Simulation summary

Calculations on orthorhombic Al2B4N3P3 (C222) with DFT-PBEsol yield a softest optical mode frequency at q = 0 (negative if unstable) of 174.8 cm-1, a direction-averaged lattice contribution to the thermal conductivity at 300 K of 27.35 W m-1 K-1 and a mean phonon thermal conductivity κ_ph at 300 K, excluding phonon-isotope scattering of 27.58 W m-1 K-1.
With rVV10, we obtain for As4Se3 (R-3m) (at 1.5 GPa) (remark: without LO-TO splitting) a maximum zone-center phonon frequency (no LO-TO splitting) of 256 cm-1.